electron-attachment-induced fragmentation of vapor-phase SiH2(OH)2 into SiH(OH)2⁻ and neutral H by B2GP-PLYP-D3(BJ)//ωB97X-D3(BJ) (remark: not checked against measurements) -> reaction threshold energy from thermochemistry at 0 K 2.93 eV
the reaction SiHF2* → SiF2* + H* on Si-terminated C54-TiSi2(111) by r2SCAN+rVV10//rev-vdW-DF2 (remark: the same calculation in rev-vdW-DF2 missed its lab check) -> ETS − EIS, with the adsorbed reactant as initial state 0.23 eV
amorphous HfO2 with 6.7 OH per nm², inhibitor layer of pinacolborane (bound by HBpin + H* → BC6H12O2* + H2), 1.19 nm² cell by ωB97M-V//r2SCAN+rVV10 (remark: r2SCAN+rVV10 missed its lab check on layers' densities and losses; one patch of a glass that a learned potential made; sensitive to the site; the full layer is bonded otherwise than a lone molecule) -> reaction energy per newly adsorbed molecule as the surface density rises from 2.5 to 3.3 molecules/nm² -1.25 eV, reaction energy per newly adsorbed molecule as the surface density rises from 3.3 to 4.2 molecules/nm² 0.95 eV
conversion of the ring species cyclo[C(CH2CH3)CH2CH2CH2CH2CH2]* to cyclo[C(CH2CH3)CH2CH2CH2CH2CH]* with release of H* onto Mo(321) by rev-vdW-DF2 (remark: not checked against measurements) -> surface reaction energy ΔE, each adsorbate in its own cell -0.70 eV
transfer of one hydrogen atom from adsorbed MoO(NH2) to the Mo/N-terminated β-Mo2N(001) surface to leave adsorbed MoO(NH) by harmonic transition-state theory on rev-vdW-DF2 (remark: this method missed its lab check on barriers; the program warned about an electronic state) -> log10(kf/s⁻¹) at 200 °C 2.6, log10(kf/s⁻¹) at 300 °C 4.5, log10(kf/s⁻¹) at 400 °C 5.8, log10 of the backward rate constant in site⁻¹ s⁻¹ at 300 °C and unit coverages 2.5
thermal ALD of Rh on Rh(111) from Rh(CH2CHCH2)3, then H2, doses: 10 Pa for 2 s then 100 Pa for 10 s, with 5 s purges by a mean-field microkinetic model on r2SCAN+rVV10//rev-vdW-DF2 (worse than guessing on published processes) (remark: this model missed its lab check; the model has no sink for the precursor's carbon, so any that stays limits growth; no sign that the precursor is stable; the slab's lower magnetic state isn't used) -> maximum ALD window temperature in a 50–400 °C scan 400 °C
w-AlN, Li_i center, chemical potentials referenced to the elemental phases by HSE06 (remark: a lower state may be missing; not checked against measurements) -> E_form (EF at midgap) 1.33 eV, favoured charge state with the Fermi energy at the middle of the band gap 1 e, ΔEf(q = +1) with the Fermi energy at the VBM -1.47 eV
α-quartz SiO2 in P3221, Fe on Si's site, charge -1, spin 5/2, about C2 symmetry, nucleus: O with 1 Si at 1.58 Å and 1 Fe at 1.83 Å, 1.83 Å from the atom with the most spin, mean of 2 alike by HSE06 -> a_iso(¹⁷O) -14.7 MHz, ¹⁷O anisotropic HFCC A_aniso (A∥ = A_iso + 2A_aniso) -1.79 MHz, ¹⁷O quadrupolar coupling constant CQ -3.21 MHz, quadrupole asymmetry parameter 0.46, net spin within the atom's Voronoi cell 0.164 electrons, spin-up minus spin-down s occupation in the atom's PAW sphere 0.009 electrons
clean Ru(0001), band of the rock of CH3 bonded to C (mixed with the C-C stretch of CH3 bonded to C; the lower in wavenumber of 2 such; one mode per cell) at the reacting site after the step EtSH → SEt* + H* (EtSH dissociates at a bond to H), simulation cell of 1.0 nm² by r2SCAN+rVV10 (remark: not checked against measurements; the product may have lower forms) -> per-cell infrared absorption intensity for light polarized normal to the surface 4.4 km/mol
amorphous InGaZnO4 generated with a cooling rate of 270 K/ps, O atom (bonded to 1 Ga and 2 Zn; to 1 In, 1 Ga and 2 Zn without the defect; 2.60 Å from the defect) at an O vacancy holding one H (charge +1; as H on metal; the missing O was bonded to 1 In, 1 Ga and 2 Zn; nearest metals Ga at 1.9 Å, Zn at 2.4 Å, Zn at 2.5 Å, In at 2.8 Å and Ga at 3.3 Å) by r²SCAN (remark: not checked against measurements; a learned potential made the glass; without the cell's charged background, about 0.2 eV higher per unit of positive charge; with the core hole its sign may differ) -> initial-state contribution to the O 1s binding energy shift from the average over O atoms in the defect-free film 0.85 eV, ΔEB(O 1s, initial state) with respect to the same site in the defect-free cell 0.01 eV
amorphous oxide with a metal composition of In:Ga:Zn = 2:3:1, Ga atom (bonded to 5 O at 1.87 to 2.05 Å), undefected host, quenched structure no. 2 by r²SCAN (remark: such values missed their lab check; a learned potential made the glass) -> ⁷¹Ga quadrupolar coupling constant C_Q -19.7 MHz, η (EFG) 0.51
gas-phase reaction SiCl4(NMe3) → SiCl4 + NMe3 by PBE0-D3(BJ) (remark: not checked against measurements; a ligand is only loosely held) -> enthalpy of bond dissociation at 298 K 17.6 kJ/mol, ΔS_rxn at 298 K and 1 bar 143 J/(mol K)
transition state of the gas-phase ligand exchange Rh(CH2CHCH2)(CO)2 + SiH3N(CH3)2 → Rh(N(CH3)2)(CO)2 + SiH3CH2CHCH2, reaction path with spin multiplicity 1 by ωB97X-D3(BJ) -> Si···C separation in the nascent bond 2.11 Å, BO_Mayer(Si–C) of the forming bond 0.69
α-AlF3(11-20), reaction Al* + 3 F* + SiH4(g) → Al vacancy + AlHF2(g) + SiH3F(g) at a top Al atom (originally bonded to 5 F), cell area 1.39 nm² by RPBE//r2SCAN+rVV10 (remark: r2SCAN+rVV10 missed its lab check on which materials etch) -> overall reaction energy per atom removed 2.69 eV
gaseous Si(vinyl)Cl3, name: trichloro(vinyl)silane by r2SCAN-D4//ωB97X-D3(BJ) (remark: not checked against measurements) -> vertical ionisation energy (VIE) 10.31 eV, ionization energy (adiabatic) 9.84 eV, adiabatic electron affinity 0.53 eV, negative-ion vertical detachment energy 2.55 eV
anatase TiO2 with 1 Lu for Ti and 1 F for O in 8 formula units, lowest arrangement found, stress-free, space group Cmm2, the ideal anatase cell's axes a ≤ b by LDA (remark: not checked against measurements) -> cell parameter a 3.748 Å, b-axis length 3.790 Å, c-axis lattice constant 9.804 Å, volume per formula unit 34.81 Å³
clean GaN(10-10) surface, neutral B atom on Ga's site, surface supercell of 1.32 nm² by RPBE//r2SCAN+rVV10 (remark: r2SCAN+rVV10 missed its lab check) -> ΔE_seg(L6→L1, the top layer), negative for favourable segregation -1.80 eV, ΔE_seg(L6→L2), negative for favourable segregation -0.59 eV, ΔE_seg from layer 6 to layer 3, negative when the atom prefers layer 3 -0.12 eV, ΔE(6→4), negative when favorable -0.08 eV
SiGe in F-43m, Ge knock-on, single 20.6 eV recoil along [1 0.08 0.09] in a 144-atom cell at 0 K, 4-fold Si coordination, launched 55° from the vector to a bonded neighbour, initial line of flight passing 1.4 Å from the Si atom 4.4 Å ahead by r2SCAN molecular dynamics -> excess potential energy over the defect-free crystal at t = 667.76 fs 11.28 eV
tetragonal polymorph of Hf0.5Zr0.5O2 (P42/nmc) with titanium replacing 6.25% of the host cations, film constrained in plane to the (111) net of the polar phase, biaxially strained by +3%, own lowest-energy orientation, alloy modeled by one Hf15Zr15Ti2O64 SQS by r2SCAN+rVV10 (remark: not checked against measurements; the tetragonal cell is distorted, and is tetragonal only on average) -> calculated band-gap energy (counting any defect levels) 3.68 eV
pristine Si(001)(2×1), band of the Si-H stretch of SiH bonded to two Si and Sn (one mode per cell) at the reacting site after the step SiH4(g) → SiH3* + H* (at the two atoms of one dimer (bare Si and bare Sn)), simulation cell of 2.4 nm² by PBEsol (remark: not checked against measurements; the product may have lower forms; rough, from few k-points) -> infrared band strength per cell, summed over the two in-plane axes 23 km/mol
gas-phase reaction Fe(PF3)4 → Fe(PF3)3 + PF3 by r2SCAN-D4//PBE0-D3(BJ) (remark: this method missed its lab check) -> enthalpy of bond dissociation at 298 K 165.4 kJ/mol
Cu in Fm-3m, self-supporting film (orientation (100), thickness 0.54 nm), thickness of 3 atomic planes by RPBE on rescaled r2SCAN geometries -> density of states at the Fermi level 0.364 states/(eV atom)
W(CO)6 adsorbed on β-Si3N4(0001) carrying 6.0 F atoms and 6.0 NH groups per square nanometre, adsorbed as the whole molecule, 0.67 per square nanometre by RPBE-D3//r2SCAN+rVV10 (remark: not checked against measurements) -> binding energy to the surface (negative if bound) -0.51 eV
reactant complex of the gas-phase protolysis Ir(MeCp)(cod) + CH3OH → Ir(CH3O)(cod) + MeCpH, singlet; MeCpH: 1-methylcyclopentadiene, cod: 1,5-cyclooctadiene by r2SCAN-D4//ωB97X-D3(BJ) (remark: not checked against measurements) -> enthalpy minus the summed enthalpies of the isolated reactants, all at 298 K -28.6 kJ/mol